First-principles data

With LDA, we obtain for Ti2S (P63/mmc) (on the lattice of Hf2S) a density of states within about 0.2 eV of the Fermi energy of 0.940 states/eV per atom.

Calculations on cubic Mn2FeIn (F-43m) (on the lattice of Mn2FeAl) with r²SCAN yield a density of states within about 0.2 eV of the Fermi energy of 1.110 states/eV per atom, a Fermi-surface average of vF of 2.588 10⁵ m/s, a DOS spin polarization near EF of -61.99 % and a highest spin moment of any atom of 3.490 Bohr magnetons.